{"formula": "Au2BrCl", "sg": "I-4m2, tetragonal", "xc": "r2SCAN+D3(BJ)", "remark": "doubtful: it includes the strain energy of another functional's geometry", "formation energy referenced to the I41/amd phases of AuCl and AuBr [meV/atom]": -0.166}